DFT results

Formula; Symmetry; Theory; Result
NaAl(PO4)F; C2/c; r²SCAN; "electronic contribution to the dielectric constant 2.47; wavenumber of the softest optical phonon 96 cm-1; highest optical phonon frequency for q → 0 including the nonanalytic term 1173 cm-1; in-phase vibration frequency of Na and its periodic replicas 235 cm-1"
AuCu3-type ThSn3; Pm-3m; r²SCAN, quasi-harmonic to first order; "direction-averaged linear expansion coefficient αL(300 K) computed with the r2SCAN functional 17.3 ×10⁻⁶ K⁻¹; r²SCAN mean coefficient of linear thermal expansion (CLTE) between 300 and 1000 K 17.6 ×10⁻⁶ K⁻¹; average Grüneisen parameter at room temperature (r2SCAN) 2.43; (∂P/∂T)_V at room temperature (r2SCAN) 3.77 MPa/K"